zinc-blende ZnS
functional: HSE03
calculated smallest valence-to-conduction band gap at the same k-point: 3.243 eV
observed: band gap 3.8 eV (sphalerite, p-type)